Q: What does a mean-field microkinetic model on rev-vdW-DF2 (worse than guessing on published processes) give for thermal ALD of Ru on Ru(10-15) using sequential pulses of Ru(TMM)(CO)3, O3 and H2 (doses: 10 Pa for 2 s then 100 Pa for 10 s then 100 Pa for 10 s, with 5 s purges, tmm: trimethylenemethane) (remark: this model missed its lab check; every site acts as a step edge in the model; the precursor already loosens a ligand as it lands; the model has no sink for the precursor's carbon, so any that stays limits growth; no growth of Ru; that may be false, as this functional puts deposition too far uphill)?
A: The net Ru GPC at 100 °C is 0.039 atoms/nm².